Relaxed structures from a DFT study of these cases:
- an O vacancy with added Cl near the interface of amorphous HfO2 on amorphous Al2O3
- an O vacancy near the interface of amorphous HfO2 on amorphous Al2O3

They can include metastable forms and reference structures, such as a clean host or a free molecule. Learned potentials proposed many of the starting structures, and made any amorphous part.

A periodic cell (Al52ClHf40O157, charge +1), relaxed in r2SCAN:
250
Lattice="11 0 0 0 11 0 0 0 23.3476" pbc="T T T"
Al 3.301 7.17 0.03
O 0.754 4.52 0.146
Hf 0.055 6.56 0.24
Hf 1.192 9.497 0.341
Hf 4.698 2.316 0.445
O 9.678 3.092 0.518
O 3.762 5.461 0.53
O 2.431 0.166 0.553
O 7.097 7.258 0.663
Hf 8.177 1.848 0.813
Hf 4.51 10 0.977
O 10.047 8.232 1.146
Hf 8.061 8.953 1.085
O 1.739 7.603 1.193
O 4.415 7.843 1.332
O 8.586 10.982 1.476
O 7.502 4.984 1.594
O 0.979 1.931 1.678
Hf 5.385 5.835 1.82
O 6.309 9.831 1.808
O 5.087 3.767 1.948
O 4.426 1.159 2.017
O 10.21 5.659 2.027
Hf 0.065 3.761 2.122
O 0.897 9.842 2.365
O 7.09 1.777 2.642
Hf 2.355 0.72 2.745
O 3.463 9.938 2.701
O 1.684 4.404 2.953
Hf 2.906 8.01 3.103
Hf 10.679 8.296 3.126
O 8.44 9.03 3.167
Hf 8.453 5.272 3.336
O 3.93 6.299 3.317
Hf 7.362 10.883 3.37
O 9.546 3.48 3.521
O 6.597 6.452 3.503
Hf 5.288 2.615 3.647
O 1.196 7.148 3.716
O 3.465 1.835 4.113
O 9.437 6.971 4.181
O 7.081 3.97 4.342
O 1.268 0.813 4.431
O 8.963 0.521 4.467
O 4.507 4.241 4.542
Hf 2.606 5.123 4.498
Hf 7.478 7.944 4.732
O 6.347 9.728 4.74
Hf 8.386 2.477 5.002
O 10.797 9.114 4.98
O 6.452 1.542 5.142
O 3.222 8.404 5.051
Hf 10.764 0.077 5.453
O 1.878 3.492 5.478
Hf 5.774 5.534 5.531
O 7.797 6.027 5.691
O 5.758 7.541 5.876
O 4.175 0.228 6.021
O 1.445 6.056 6.033
Hf 2.628 1.597 6.061
O 10.295 2.032 6.124
O 10.137 5.125 6.107
Hf 10.596 7.205 6.081
Hf 4.647 9.269 6.064
O 8.566 8.621 6.227
O 3.906 5.615 6.618
O 1.389 0.029 6.834
O 4.309 2.791 6.797
O 8.177 3.175 6.863
Hf 0.741 4.181 6.965
Hf 5.616 1.245 7.206
O 0.969 8.178 7.345
O 6.345 4.97 7.438
Hf 8.465 5.112 7.405
O 9.883 10.616 7.41
O 7.695 0.835 7.524
Hf 2.669 6.941 7.605
Hf 7.897 9.839 7.591
O 5.859 10.136 7.697
O 1.704 2.524 7.811
O 9.604 6.958 7.836
O 3.705 8.703 7.916
Hf 9.441 1.747 8.005
O 10.195 3.756 8.318
Hf 4.7 4.158 8.257
Hf 0.644 9.917 8.35
O 1.544 5.389 8.435
O 3.785 0.821 8.517
O 5.811 2.502 8.87
O 4.01 5.99 9.222
O 0.017 0.852 9.329
O 8.357 9.223 9.377
O 8.507 5.432 9.475
Hf 4.273 10.11 9.498
Hf 2.152 1.667 9.601
O 2.077 10.361 9.731
O 3.422 3.501 9.83
O 8.896 2.218 9.903
Hf 9.411 7.35 9.851
O 10.991 8.663 9.928
O 5.733 8.54 10.017
Hf 9.774 4.042 10.251
Hf 2.264 5.215 10.307
O 2.262 7.296 10.267
O 5.872 0.115 10.42
O 0.922 3.697 10.464
Cl 6.198 4.579 10.689
Hf 4.431 7.313 10.841
Hf 5.377 2.145 10.894
O 10.544 5.987 10.944
O 3.594 1.199 11.097
Hf 7.209 9.678 11.074
Hf 10.175 0.907 11.266
O 3.619 9.121 11.29
O 8.222 7.755 11.448
Hf 1.495 8.982 11.397
O 1.211 1.467 11.599
O 8.36 0.183 11.741
O 10.08 2.916 11.986
O 3.368 5.775 12.115
O 10.953 10.153 12.097
Al 0.837 3.187 12.215
O 5.729 6.715 12.334
O 6.688 1.987 12.413
Al 2.742 1.209 12.696
O 4.638 3.225 12.731
Al 10.706 6.18 12.697
Al 5.068 4.998 12.803
O 1.022 7.441 12.833
Al 7.315 7.303 12.946
O 0.788 4.821 13.027
O 6.859 9.137 13.008
O 2.095 10.462 13.241
Al 8.11 1.351 13.288
O 8.996 5.989 13.33
O 2.073 2.8 13.43
O 4.259 0.664 13.571
O 9.889 0.884 13.583
Al 2.532 6.652 13.568
Al 5.497 1.924 13.846
O 6.569 4.576 13.915
Al 0.315 10.719 13.88
O 3.486 8.132 13.963
O 8.644 2.862 14.236
Al 8.284 4.564 14.208
Al 3.614 10.048 14.226
O 6.936 0.632 14.457
O 4.466 5.691 14.452
Al 6.774 9.897 14.616
Al 1.546 4.078 14.681
O 6.79 7.238 14.748
Al 10.222 2.16 14.921
Al 4.897 7.492 14.929
O 0.81 1.158 15.018
O 1.997 5.832 15.067
O 5.154 9.456 15.215
O 10.731 9.654 15.171
O 10.834 3.868 15.315
Al 5.469 4.527 15.324
O 5.256 2.756 15.498
O 8.116 9.281 15.632
O 3.137 10.858 15.759
O 8.427 5.18 15.889
Al 8.145 7.454 15.949
Al 2.207 1.356 16.046
O 2.408 3.206 16
O 9.928 7.124 16.133
O 9.563 1.255 16.288
Al 10.25 5.224 16.449
Al 9.271 10.455 16.378
Al 0.04 8.487 16.465
O 4.272 7.243 16.592
Al 2.334 6.288 16.801
O 5.892 4.95 16.988
Al 4.311 10.303 17.019
O 1.615 7.95 17.119
Al 5.543 2.299 17.229
O 0.739 5.555 17.339
Al 7.659 4.701 17.439
O 7.25 2.877 17.452
O 7.338 7.186 17.51
O 5.389 0.621 17.564
Al 8.527 1.688 17.612
O 10.34 9.714 17.612
O 8.024 0.014 17.671
O 2.564 1.551 17.747
Al 2.578 3.385 17.785
Al 5.561 7.558 17.771
O 3.203 5.167 17.915
O 9.616 4.429 17.983
O 5.46 9.264 17.953
O 2.924 10.081 18.193
O 4.437 3.149 18.438
Al 4.903 4.96 18.517
Al 6.711 10.355 18.629
Al 2.087 8.667 18.68
O 1.187 3.536 18.926
Al 0.203 5.037 19.012
O 9.174 2.087 19.174
O 7.648 5.18 19.158
O 5.294 6.586 19.187
Al 10.675 10.393 19.225
Al 2.682 0.516 19.257
Al 7.966 7.069 19.305
O 0.845 0.657 19.516
O 9.676 7.027 19.535
O 7.523 8.943 19.485
Al 8.845 3.879 19.644
O 0.676 9.022 19.681
O 3.048 7.935 19.936
O 1.095 6.286 19.957
O 6.685 0.466 20.128
Al 0.985 2.314 20.195
O 2.739 1.997 20.307
O 5.351 4.451 20.302
Al 3.965 3.216 20.421
O 9.45 10.787 20.403
Al 8.268 1.288 20.544
Al 10.992 7.6 20.467
O 3.782 10.657 20.531
O 10.314 4.262 20.56
Al 2.675 6.331 20.779
O 7.856 3.066 20.895
Al 5.721 6.126 21.001
O 7.235 7.057 21.032
O 2.966 4.549 21.12
Al 3.965 8.904 21.148
Al 7.214 8.805 21.202
Al 5.273 0.334 21.282
O 5.061 2.272 21.457
O 5.628 9.411 21.609
Al 6.392 3.515 21.663
O 4.307 6.989 21.722
O 0.475 2.416 21.912
Al 9.552 10.64 22.147
O 0.089 8.123 22.184
O 8.493 1.029 22.323
Al 10.388 3.88 22.354
O 6.395 5.129 22.43
O 1.933 6.362 22.433
O 8.38 9.331 22.442
O 9.447 5.559 22.726
O 3.094 8.978 22.784
Al 2.508 4.576 22.904
O 0.091 10.972 22.902
O 5.168 0.423 23.059
O 2.822 2.812 23.239
Al 1.348 1.551 23.282
O 6.635 2.745 23.315
Al 7.786 5.755 23.338

A periodic cell (Al52ClHf40O157, charge +1), relaxed in r2SCAN:
250
Lattice="11 0 0 0 11 0 0 0 23.3476" pbc="T T T"
O 0.751 4.545 0.139
Hf 0.03 6.575 0.258
Hf 1.177 9.556 0.353
O 2.41 0.203 0.483
Hf 4.693 2.29 0.464
O 9.665 3.106 0.535
O 3.836 5.446 0.526
O 6.981 7.231 0.633
Hf 8.154 1.859 0.801
Hf 4.477 10.025 1.006
O 9.852 8.11 1.135
Hf 7.978 8.931 1.074
O 1.412 7.703 1.442
O 4.362 7.82 1.393
O 8.514 10.97 1.391
O 0.975 1.96 1.648
O 7.509 4.991 1.603
Hf 5.435 5.805 1.861
O 6.244 9.802 1.855
O 4.392 1.079 1.993
O 5.088 3.73 1.974
O 10.245 5.653 2.049
Hf 0.076 3.771 2.144
O 0.671 10.018 2.278
O 7.057 1.773 2.601
O 3.263 9.896 2.613
Hf 2.313 0.745 2.719
O 1.7 4.395 3.001
Hf 10.759 8.256 3.001
O 8.454 9.076 3.128
Hf 2.939 7.95 3.163
Hf 8.492 5.297 3.363
O 3.979 6.259 3.372
Hf 7.372 10.893 3.359
O 9.569 3.489 3.525
O 6.628 6.495 3.477
Hf 5.321 2.612 3.695
O 1.245 7.111 3.931
O 3.487 1.818 4.091
O 9.506 7.02 4.124
O 7.11 3.966 4.321
O 9.002 0.523 4.409
O 1.288 0.833 4.419
O 4.541 4.231 4.589
Hf 2.641 5.085 4.557
Hf 7.582 7.998 4.71
O 6.37 9.753 4.714
O 10.883 9.088 4.9
Hf 8.443 2.466 5.005
O 3.352 8.487 5.002
O 6.509 1.545 5.137
Hf 10.787 0.031 5.396
Hf 5.846 5.589 5.457
O 7.914 6.028 5.54
O 1.945 3.479 5.552
O 5.902 7.573 5.897
Hf 2.67 1.543 6.04
Hf 10.891 7.179 5.955
O 4.242 0.216 6.061
O 10.353 1.982 6.064
O 10.341 5.125 6.062
Hf 4.756 9.265 6.095
O 1.62 6.018 6.195
O 8.586 8.729 6.199
O 4.348 2.729 6.749
O 4.083 5.71 6.676
O 8.35 3.221 6.835
O 1.466 10.945 6.766
Hf 0.908 4.168 7.119
Hf 5.69 1.261 7.243
O 6.487 4.913 7.258
Hf 8.614 5.186 7.252
O 1.156 8.185 7.341
O 7.811 0.889 7.446
O 9.983 10.63 7.389
Hf 7.984 9.904 7.591
O 9.801 7.031 7.715
O 5.963 10.174 7.718
O 1.686 2.373 7.808
Hf 2.746 6.939 7.809
Hf 9.581 1.773 7.959
O 3.868 8.674 7.97
Hf 4.797 4.205 8.076
Hf 0.722 9.931 8.314
O 10.275 3.827 8.397
O 2.129 5.064 8.476
O 3.918 0.827 8.59
O 6.012 2.612 8.832
O 8.44 5.611 9.244
O 0.074 0.837 9.352
O 8.476 9.307 9.392
O 4.601 5.748 9.5
Hf 4.331 10.116 9.521
O 3.699 3.233 9.568
Hf 2.196 1.676 9.656
O 2.125 10.393 9.727
O 8.946 2.141 9.848
Hf 9.444 7.367 9.751
O 0.127 8.578 9.888
O 2.546 7.086 9.96
O 5.825 8.624 10.062
Hf 9.464 4.094 10.244
O 5.882 0.16 10.45
O 1.379 3.595 10.538
Hf 2.876 4.907 10.481
Hf 5.333 2.249 10.79
Hf 4.533 7.347 10.81
O 10.367 5.901 10.918
Hf 7.277 9.739 11.056
Hf 10.15 0.997 11.241
O 3.588 1.28 11.232
Cl 7.27 4.164 11.27
O 3.572 9.09 11.279
O 8.311 7.816 11.406
Hf 1.45 9.025 11.385
O 8.259 0.37 11.749
O 1.149 1.427 11.725
O 4.457 3.939 11.795
O 10.162 3.021 11.885
O 10.884 10.156 12.044
Al 0.901 3.239 12.195
O 3.342 6.108 12.222
O 5.864 6.648 12.228
Al 10.621 6.159 12.636
O 6.291 1.955 12.667
Al 2.659 1.19 12.764
O 0.901 7.474 12.752
Al 5.024 5.206 12.87
Al 7.404 7.31 12.883
O 6.915 9.13 12.976
O 0.756 4.862 13.057
Al 7.975 1.376 13.265
O 8.899 6.048 13.349
O 2.017 10.409 13.252
O 2.18 2.897 13.421
O 9.819 0.917 13.555
Al 2.361 6.749 13.587
O 4.102 0.643 13.742
Al 0.233 10.733 13.832
O 6.404 4.522 13.962
O 3.356 8.152 14.092
Al 5.527 1.521 14.185
O 8.56 2.881 14.171
Al 8.141 4.575 14.15
Al 3.479 9.995 14.311
O 4.407 5.705 14.53
O 6.97 0.484 14.55
Al 6.773 9.713 14.64
Al 1.504 4.106 14.686
O 6.718 7.295 14.722
O 0.793 1.199 14.933
Al 10.16 2.177 14.87
Al 4.807 7.501 14.998
O 1.917 5.872 15.095
O 5.104 9.446 15.221
O 10.682 9.678 15.159
O 10.779 3.868 15.305
Al 5.351 4.464 15.37
O 5.177 2.673 15.552
O 8.113 9.202 15.683
O 8.333 5.205 15.85
O 3.013 10.789 15.849
Al 8.108 7.363 15.929
O 2.345 3.216 16.019
Al 2.133 1.349 16.058
O 9.901 7.103 16.122
O 9.53 1.268 16.254
Al 10.195 5.216 16.438
Al 9.226 10.457 16.358
Al 10.983 8.496 16.459
O 4.219 7.255 16.657
Al 2.249 6.295 16.834
O 5.807 4.898 17.014
O 1.554 7.964 17.145
Al 4.236 10.29 17.088
Al 5.485 2.301 17.32
Al 7.596 4.718 17.439
O 0.657 5.571 17.377
O 7.201 2.871 17.468
O 7.295 7.118 17.504
O 7.977 0.033 17.635
O 5.321 0.615 17.576
Al 8.506 1.701 17.592
O 10.298 9.734 17.604
O 2.466 1.55 17.766
Al 2.485 3.387 17.811
Al 5.534 7.552 17.8
O 9.512 4.418 17.946
O 3.126 5.167 17.93
O 5.43 9.26 17.976
O 2.879 10.08 18.274
O 4.348 3.143 18.468
Al 4.816 4.956 18.539
Al 6.701 10.342 18.617
Al 2.022 8.666 18.715
O 1.089 3.566 18.936
Al 0.105 5.092 19.056
O 9.169 2.063 19.157
O 7.587 5.171 19.174
O 5.244 6.576 19.197
Al 10.613 10.395 19.229
Al 2.605 0.534 19.3
Al 7.968 7.041 19.291
O 7.549 8.925 19.434
O 0.776 0.659 19.545
O 9.692 6.925 19.499
Al 8.778 3.85 19.624
O 0.595 9.011 19.686
O 2.979 7.946 19.987
O 6.649 0.448 20.105
O 1.05 6.27 20.059
Al 0.886 2.336 20.194
O 2.648 2.031 20.319
O 5.274 4.444 20.31
O 9.385 10.762 20.405
Al 8.232 1.269 20.521
Al 3.885 3.228 20.47
Al 10.938 7.595 20.499
O 10.226 4.244 20.564
O 3.707 10.693 20.586
O 7.752 3.017 20.811
Al 2.636 6.351 20.846
Al 5.742 6.11 20.969
O 7.236 7.07 20.998
O 2.91 4.58 21.174
Al 7.199 8.816 21.155
Al 3.925 8.939 21.151
Al 5.244 0.335 21.277
O 5.002 2.259 21.46
O 5.603 9.415 21.52
Al 6.344 3.496 21.645
O 4.342 6.989 21.701
O 0.436 2.442 21.92
O 0.056 8.128 22.202
Al 9.497 10.644 22.163
O 8.479 1.065 22.295
Al 10.36 3.899 22.375
O 6.431 5.115 22.371
O 8.319 9.335 22.429
O 1.989 6.449 22.562
O 9.427 5.561 22.735
O 3.118 8.947 22.837
O 0.061 10.97 22.86
Al 2.512 4.597 22.963
O 5.191 0.399 23.055
Al 1.337 1.586 23.257
O 2.826 2.832 23.256
O 6.608 2.751 23.294
Al 7.768 5.753 23.341
Al 3.492 7.149 23.319

A periodic cell (Al52ClHf40O157, charge +2, net moment 1 μB), relaxed in r2SCAN:
250
Lattice="11 0 0 0 11 0 0 0 23.3476" pbc="T T T"
Al 3.307 7.167 0.031
O 0.757 4.514 0.147
Hf 0.062 6.554 0.239
Hf 1.196 9.49 0.337
Hf 4.697 2.304 0.438
O 9.679 3.091 0.518
O 3.767 5.457 0.532
O 2.436 0.158 0.561
O 7.101 7.249 0.663
Hf 8.177 1.848 0.81
Hf 4.513 9.997 0.985
O 10.055 8.229 1.145
Hf 8.068 8.941 1.076
O 1.745 7.601 1.199
O 4.416 7.84 1.339
O 8.587 10.98 1.477
O 7.505 4.976 1.59
O 0.976 1.92 1.676
Hf 5.393 5.826 1.809
O 6.316 9.82 1.803
O 5.089 3.758 1.943
O 4.433 1.149 2.017
O 10.213 5.653 2.03
Hf 0.065 3.75 2.114
O 0.907 9.84 2.368
Hf 2.352 0.706 2.74
O 7.102 1.776 2.654
O 3.476 9.93 2.727
O 1.696 4.391 2.932
Hf 2.917 8.002 3.107
Hf 10.693 8.29 3.119
O 8.452 9.025 3.162
Hf 8.464 5.271 3.326
O 3.947 6.294 3.323
Hf 7.378 10.875 3.349
O 9.552 3.479 3.526
O 6.607 6.451 3.501
Hf 5.285 2.607 3.637
O 1.208 7.135 3.709
O 3.465 1.821 4.112
O 9.447 6.972 4.184
O 7.084 3.973 4.341
O 1.262 0.812 4.43
O 8.959 0.52 4.479
O 4.506 4.228 4.534
Hf 2.604 5.115 4.473
Hf 7.488 7.944 4.725
O 6.345 9.729 4.723
Hf 8.387 2.48 4.999
O 10.808 9.112 4.977
O 3.221 8.359 5.085
O 6.443 1.558 5.162
Hf 10.76 0.074 5.45
O 1.868 3.492 5.472
Hf 5.785 5.534 5.495
O 7.806 6.031 5.69
O 5.769 7.54 5.874
Hf 2.615 1.601 6.042
O 1.441 6.052 6.016
Hf 4.664 9.271 6.035
O 4.158 0.226 6.051
O 10.303 2.034 6.132
O 10.139 5.132 6.123
Hf 10.583 7.21 6.079
O 8.574 8.631 6.223
O 3.915 5.599 6.602
O 1.391 0.036 6.843
O 4.296 2.785 6.789
O 8.188 3.179 6.866
Hf 0.747 4.187 6.963
Hf 5.626 1.254 7.177
O 0.969 8.178 7.34
O 6.343 4.976 7.421
Hf 8.459 5.116 7.406
O 9.887 10.623 7.416
O 7.701 0.836 7.527
Hf 2.678 6.947 7.533
Hf 7.904 9.842 7.593
O 5.862 10.133 7.684
O 1.721 2.53 7.825
O 9.592 6.97 7.843
O 3.708 8.702 7.905
Hf 9.444 1.757 8.003
Hf 4.691 4.177 8.212
O 10.211 3.762 8.325
Hf 0.64 9.918 8.344
O 1.582 5.403 8.425
O 3.83 0.862 8.592
O 5.854 2.539 8.826
O 4.022 6.011 9.22
O 0.016 0.863 9.35
O 8.378 9.257 9.392
Hf 4.265 10.082 9.447
O 8.499 5.43 9.484
Hf 2.13 1.663 9.611
O 2.078 10.376 9.72
O 3.494 3.49 9.845
O 8.9 2.234 9.913
Hf 9.42 7.355 9.852
O 0.01 8.65 9.925
O 5.747 8.552 10.024
Hf 9.783 4.056 10.249
Hf 2.302 5.215 10.291
O 5.855 0.124 10.396
O 2.265 7.279 10.363
O 0.972 3.677 10.455
Hf 5.315 2.098 10.764
Cl 6.202 4.542 10.782
Hf 4.429 7.332 10.85
O 10.549 5.982 10.943
Hf 7.208 9.689 11.066
O 3.547 1.24 11.15
Hf 10.14 0.934 11.276
O 3.623 9.146 11.266
O 8.238 7.782 11.447
Hf 1.488 8.985 11.404
O 8.267 0.288 11.743
O 1.165 1.455 11.663
O 10.102 2.95 11.998
O 3.413 5.757 12.132
O 10.896 10.152 12.079
Al 0.871 3.203 12.207
O 5.752 6.772 12.338
O 6.512 2.031 12.448
Al 2.684 1.159 12.722
Al 10.707 6.182 12.696
O 4.65 3.243 12.828
Al 5.114 5.107 12.83
O 1.005 7.45 12.852
O 0.811 4.831 13.025
Al 7.349 7.335 12.953
O 6.894 9.165 13.007
O 2.058 10.405 13.224
Al 8.05 1.379 13.277
O 8.994 6.005 13.324
O 2.215 2.87 13.367
O 4.188 0.633 13.613
O 9.826 0.874 13.586
Al 2.512 6.645 13.562
Al 0.267 10.709 13.849
O 6.564 4.597 13.915
Al 5.464 1.792 13.957
O 3.48 8.114 13.957
O 8.604 2.87 14.211
Al 8.28 4.584 14.204
Al 3.568 10 14.244
O 6.89 0.625 14.449
O 4.483 5.701 14.475
Al 6.77 9.874 14.629
Al 1.556 4.086 14.683
O 6.799 7.266 14.748
O 0.836 1.205 14.896
Al 10.197 2.17 14.886
Al 4.895 7.496 14.946
O 2.009 5.828 15.07
O 5.14 9.448 15.205
O 10.732 9.681 15.184
O 10.823 3.873 15.279
Al 5.471 4.512 15.334
O 5.249 2.74 15.517
O 8.12 9.294 15.642
O 3.083 10.81 15.773
O 8.424 5.182 15.883
Al 2.18 1.337 16.036
O 2.391 3.185 15.989
Al 8.147 7.465 15.961
O 9.929 7.131 16.127
O 9.597 1.27 16.285
Al 10.246 5.225 16.444
Al 9.282 10.466 16.383
Al 0.041 8.492 16.47
O 4.268 7.25 16.603
Al 2.334 6.288 16.806
O 5.892 4.936 16.993
Al 4.29 10.297 17.037
O 1.613 7.949 17.122
Al 5.549 2.297 17.257
O 0.736 5.551 17.329
Al 7.664 4.702 17.443
O 5.378 0.616 17.545
O 7.258 2.874 17.45
O 7.335 7.178 17.512
Al 8.552 1.702 17.612
O 10.34 9.717 17.617
O 8.028 0.033 17.658
O 2.544 1.536 17.737
Al 2.571 3.37 17.781
Al 5.559 7.559 17.784
O 3.203 5.151 17.898
O 9.609 4.423 17.971
O 5.466 9.267 17.951
O 2.92 10.074 18.212
O 4.43 3.139 18.442
Al 4.897 4.953 18.52
Al 6.725 10.353 18.623
Al 2.082 8.658 18.691
O 1.178 3.533 18.916
Al 0.202 5.04 19.009
O 9.185 2.089 19.179
O 7.65 5.177 19.161
O 5.286 6.579 19.189
Al 10.674 10.389 19.234
Al 2.672 0.513 19.267
Al 7.975 7.061 19.307
O 0.84 0.655 19.521
O 9.688 7.005 19.526
O 7.539 8.941 19.474
Al 8.847 3.879 19.648
O 0.671 9.016 19.686
O 3.05 7.932 19.942
O 1.105 6.284 19.951
O 6.686 0.468 20.117
Al 0.974 2.317 20.192
O 2.731 2.001 20.3
O 5.351 4.444 20.302
Al 3.962 3.212 20.426
O 9.445 10.786 20.404
Al 8.269 1.286 20.544
Al 10.994 7.589 20.469
O 3.776 10.66 20.54
O 10.319 4.261 20.557
Al 2.68 6.329 20.785
O 7.856 3.063 20.895
Al 5.723 6.123 21.002
O 7.237 7.056 21.026
O 2.967 4.547 21.123
Al 3.967 8.905 21.149
Al 7.221 8.805 21.193
Al 5.275 0.328 21.279
O 5.059 2.266 21.459
O 5.634 9.41 21.592
Al 6.391 3.511 21.662
O 4.311 6.986 21.727
O 0.472 2.412 21.912
Al 9.555 10.639 22.148
O 0.093 8.114 22.185
O 8.493 1.026 22.324
Al 10.391 3.877 22.352
O 6.398 5.126 22.429
O 1.936 6.358 22.438
O 8.384 9.327 22.439
O 9.452 5.556 22.724
O 3.1 8.975 22.789
Al 2.511 4.571 22.907
O 0.097 10.967 22.9
O 5.173 0.411 23.058
O 2.821 2.804 23.238
Al 1.347 1.543 23.279
O 6.634 2.741 23.315
Al 7.792 5.748 23.333
